DFT results

HSE06 (partly with r2SCAN force constants) + T-matrix and Boltzmann transport run on zinc-blende AlP (F-43m), C on P's site, charge -1, no free-carrier scattering, 1e20 defects/cm³ (remark: the same calculation in r2SCAN missed its lab check on dopants that give free carriers; the defect's scattering is probably a little low) finished: lattice thermal conductivity (LTC) at T = 200 K = 113 W/(m K), lattice thermal conductivity (LTC) at T = 400 K = 53.3 W/(m K), lattice thermal conductivity (LTC) at T = 600 K = 35.5 W/(m K)
r2SCAN + T-matrix and Boltzmann transport run on 3C-carborundum (No. 216), Zn_C, defect charge +1, spin moment 3 μB, concentration 1·10²⁰ cm⁻³, neglecting scattering by free electrons and holes (remark: this method missed its lab check on dopants that give free carriers; the defect's scattering is probably a little low; leaves out scattering by the defect's spin or reorientation; may not be converged in the phonon mesh) finished: lattice thermal conductivity (LTC) at T = 200 K = 296 W/(m K), lattice thermal conductivity (LTC) at T = 400 K = 170 W/(m K), lattice thermal conductivity (LTC) at T = 600 K = 122 W/(m K)
PBEsol (partly with r2SCAN force constants) + Boltzmann transport (3- and 4-phonon and isotope scattering) run on AlSb (F-43m) (remark: only informally compared with measurements) finished: lattice thermal conductivity (LTC) at T = 200 K = 68.7 W/(m K), lattice thermal conductivity (LTC) at room temperature = 40.8 W/(m K), lattice thermal conductivity (LTC) at T = 400 K = 28.1 W/(m K), lattice thermal conductivity (LTC) at T = 600 K = 16.7 W/(m K); vs experimental value: thermal conductivity 0.56 W/(cm K)
r2SCAN + T-matrix and Boltzmann transport run on zinc-blende aluminium arsenide, Mg_i, q = +2, defect density 1×10²⁰ cm⁻³, without phonon-carrier scattering (remark: this method missed its lab check on dopants that give free carriers; the defect's scattering is probably a little low) finished: lattice thermal conductivity (LTC) at T = 200 K = 75.4 W/(m K), lattice thermal conductivity (LTC) at T = 400 K = 40.4 W/(m K), lattice thermal conductivity (LTC) at T = 600 K = 27.8 W/(m K)
HSE06 (partly with r2SCAN force constants) + T-matrix and Boltzmann transport run on wurtzite AlN (P63mc), interstitial B, charge +1, no free-carrier scattering, 1e20 defects/cm³, averaged over directions (remark: the same calculation in r2SCAN missed its lab check on dopants that give free carriers; the defect's scattering is probably a little low) finished: lattice thermal conductivity (LTC) at T = 200 K = 249 W/(m K), lattice thermal conductivity (LTC) at T = 400 K = 122 W/(m K), lattice thermal conductivity (LTC) at T = 600 K = 84.5 W/(m K)
r2SCAN + T-matrix and Boltzmann transport run on c-elemental silicon, Co_Si, q = -1, defect density 1×10²⁰ cm⁻³, without phonon-carrier scattering (remark: this method missed its lab check on dopants that give free carriers; rough, as its electronic state depends on the k-points; its structure depends on the supercell's size) finished: lattice thermal conductivity (LTC) at T = 200 K = 75.6 W/(m K), lattice thermal conductivity (LTC) at T = 400 K = 45.9 W/(m K), lattice thermal conductivity (LTC) at T = 600 K = 34.2 W/(m K)
r2SCAN + T-matrix and Boltzmann transport run on wurtzite gallium mononitride, Mo_Ga, +3 charge state, 1 × 10²⁰ defects per cm³, excluding scattering by free carriers, isotropic average (remark: this method missed its lab check on dopants that give free carriers; the defect's scattering is probably a little low) finished: lattice thermal conductivity (LTC) at T = 200 K = 193 W/(m K), lattice thermal conductivity (LTC) at T = 400 K = 93.4 W/(m K), lattice thermal conductivity (LTC) at T = 600 K = 64.6 W/(m K)
HSE06 (partly with r2SCAN force constants) + T-matrix and Boltzmann transport run on zinc-blende GeSi, Hf_Si, ordered cell, neutral defect density 1e20 cm⁻³ (remark: the same calculation in r2SCAN missed its lab check; from a small supercell, whose images affect the defect strongly; the real, disordered material conducts heat much less well) finished: lattice thermal conductivity (LTC) at T = 200 K = 42.7 W/(m K), lattice thermal conductivity (LTC) at T = 400 K = 26.5 W/(m K), lattice thermal conductivity (LTC) at T = 600 K = 20.6 W/(m K)